antipolar o-HfO2 (Pbca) with 6.25% La cation substitution compensated by 1.56% vacancies on the O sublattice, film constrained in plane to the (001) net of the polar phase, biaxially strained by 0%, own lowest-energy orientation, alloy modeled by one Hf30La2O63 SQS by HSE06 on r2SCAN+rVV10 geometries (remark: not checked against measurements) → calculated band gap E_g (counting any defect levels) 5.18 eV
a bilayer of BiTeBr (Br-Bi-Te from the bottom) on BiTeBr (Te-Bi-Br from the bottom) in AbC BcA stacking, sites lettered from the bottom, anions in capitals by HSE06 on r2SCAN+rVV10 geometries (remark: not checked against measurements) → calculated band gap E_g 2.13 eV
HfO2 (polar orthorhombic Pca2₁) doped with Eu on 18.8% of the cation sublattice and charge-balanced by vacancies on 4.69% of O sites, fully relaxed Hf26Eu6O61 supercell, one special quasi-random structure by HSE06 on r2SCAN+rVV10 geometries (remark: not checked against measurements; the polar phase is strongly distorted; a more distorted form of the stress-free polar phase is lower; 4f levels left out) → calculated band gap E_g (counting any defect levels) 5.58 eV
polar orthorhombic (Pca21) HfO2 with Gd on 12.5% of the cation sites and compensating vacancies on 3.12% of the O sites, clamped to the polar phase's (111) plane at 0% biaxial strain, in its own lowest orientation, one quasi-random Hf28Gd4O62 cell by HSE06 on r2SCAN+rVV10 geometries (remark: not checked against measurements; 4f levels left out) → calculated band gap E_g (counting any defect levels) 5.38 eV
polar orthorhombic (Pca21) Hf0.25Zr0.75O2 with La on 12.5% of the cation sites and compensating vacancies on 3.12% of the O sites, stress-free, one quasi-random Zr21Hf7La4O62 cell, uniform polarization reversal with oxygen crossing the cation planes, through Pbcm by HSE06 on r2SCAN+rVV10 geometries (remark: the polar phase is strongly distorted; includes an atom's hop to another site) → calculated band gap E_g (at the transition state) 4.63 eV
3.12 cat.% Sr-doped tetragonal HfO2 (P42/nmc) with 1.56% compensating plus 3.12% uncompensated vacancies on the O sites, fully relaxed Hf31SrO61 supercell, one special quasi-random structure by HSE06 hybrid DFT (remark: not checked against measurements; the tetragonal cell is distorted, and is tetragonal only on average) → calculated band gap E_g (counting any defect levels) 1.79 eV
two-layer SnSSe on SnS2 heterostructure in the AbC BaC stacking, with S-Sn-Se sequence from the bottom in the top layer, stacking order: bottom → top, anions: uppercase, in-plane lattices: strained to match by HSE06 on r2SCAN+rVV10 geometries (remark: not checked against measurements) → calculated band gap E_g 1.62 eV
ZrO2 + 12.5 at.% Sc + 6.25 at.% Mo (cation basis), orthorhombic Pbca, antipolar, fully relaxed Zr26Sc4Mo2O64 supercell, one special quasi-random structure by HSE06 on r2SCAN+rVV10 geometries (remark: not checked against measurements) → calculated band gap E_g (counting any defect levels) 3.06 eV
anatase TiO2 with 1 Bi for Ti and 1 Ta for Ti in 16 formula units, lowest arrangement found, stress-free, space group P1 by HSE06 on r2SCAN+rVV10 geometries (remark: not checked against measurements) → calculated band gap E_g 2.33 eV
layered hexagonal phase of GaN with a gadolinium cation fraction of 33.3%, constrained to stay flat, in-plane lattice fixed to that of wurtzite (0001) at 0% biaxial strain, one Ga32Gd16N48 special quasirandom structure by HSE06 on r2SCAN+rVV10 geometries (remark: this method missed its lab check; 4f levels left out) → calculated band gap E_g (counting any defect levels) 2.42 eV
antipolar orthorhombic (Pbca) ZrO2 with Y on 3.12% of the cation sites and V on 3.12% of the cation sites, stress-free, one quasi-random Zr30YVO64 cell by HSE06 on r2SCAN+rVV10 geometries (remark: not checked against measurements) → calculated band gap E_g (counting any defect levels) 3.16 eV
(Mg, Zr) co-doped layered hexagonal Al0.75Sc0.25N with 4.17% Mg and 4.17% Zr on the cation sites, layers held flat, fully relaxed Al32Sc12Zr2Mg2N48 supercell, one special quasi-random structure by DFT (PBEsol) (remark: the same calculation in HSE06 missed its lab check) → calculated band gap E_g (counting any defect levels) 1.66 eV
(Ca, Zr) co-doped layered hexagonal AlN with 8.33% Ca and 8.33% Zr on the cation sites, layers held flat, in-plane lattice fixed to that of wurtzite (0001) at -3% biaxial strain, one Al40Ca4Zr4N48 special quasirandom structure by HSE06 on r2SCAN+rVV10 geometries (remark: this method missed its lab check) → calculated band gap E_g (counting any defect levels) 3.50 eV
polar orthorhombic (Pca21) ZrO2 with N on 3.12% of the anion sites and compensating vacancies on 1.56% of the O sites, (111) film at -2% biaxial strain, Zr32O61N2 cell, uniform polarization reversal through the tetragonal structure by HSE06 on r2SCAN+rVV10 geometries → calculated band gap E_g (at the transition state) 4.71 eV
WSe2 6-layer with stacking sequence AbA/BcB/AbA/CaC/BcB/CaC, atomic planes listed from the bottom, A/B/C for anions and a/b/c for cations by HSE06 on r2SCAN+rVV10 geometries (remark: not checked against measurements) → calculated band gap E_g 1.58 eV
charge-compensated Zn-doped tetragonal Hf0.5Zr0.5O2 (P42/nmc) with Zn on 3.12% of cation sites and vacancies on 1.56% of O sites, film constrained in plane to the (111) net of the polar phase, biaxially strained by +2%, own lowest-energy orientation, alloy modeled by one Zr16Hf15ZnO63 SQS by HSE06 on r2SCAN+rVV10 geometries (remark: not checked against measurements; the tetragonal cell is distorted, and is tetragonal only on average) → calculated band gap E_g (counting any defect levels) 5.71 eV